Simulation summary

Calculations on the recoil ejection of Ti from the surface of initially bare TiN(100), then modified (N replaced by 2 O: 11.2 per nm²) (kick along the outward normal to the Ti atom, which has 5 Ti-O bonds to the surface and lies 0.44 Å below the highest atom, 0.71 nm² cell at 0 K, one trajectory after a recoil of 11.6 eV) with r2SCAN molecular dynamics yield a force pulling the Ti back (at 90.08 fs) of 1.11 eV/Å, a force pulling the Ti back (at 118.15 fs) of 0.54 eV/Å and a force pulling the Ti back (at 157.45 fs) of 0.25 eV/Å.